r²SCAN+U run on Cr2V5O8 [#12] finished: net magnetic moment = 0.20 μB per atom
r²SCAN+U run on CoMnO3 [#161] finished: net magnetic moment = 0.00 μB per atom [experimental value: CoMnO3 (ilmenite, R-3): saturation moment per atom 0.14 μB (approximate, per formula unit)]
r²SCAN+rVV10 run on PdGa2S4 [#12] finished: net magnetic moment = 0.00 μB per atom
DFT-r2SCAN run on Fe4ZrN5 [R3m] finished: net magnetic moment = 0.00 μB per atom
DFT-r2SCAN run on ZnAl2TiN4 [#156] finished: net magnetic moment = 0.00 μB per atom
r²SCAN+U run on CoInGaO4 [#160] finished: net magnetic moment = 0.00 μB per atom
DFT-r2SCAN run on RbLaFe4As4 [#123] finished: net magnetic moment = 0.00 μB per atom
DFT-r2SCAN run on B33 HfNi [#63] finished: net magnetic moment = 0.00 μB per atom
DFT-r2SCAN run on NaCoN [#63] finished: net magnetic moment = 0.00 μB per atom
DFT-r2SCAN run on KV2O4 [#59] (remark: the magnetic order is undecided) finished: net magnetic moment = 0.43 μB per atom
DFT-PBEsol run on thallium niobate [#148] finished: net magnetic moment = 0.00 μB per atom
DFT-r2SCAN run on Fe6Rh2N [I4/mmm] finished: net magnetic moment = 2.07 μB per atom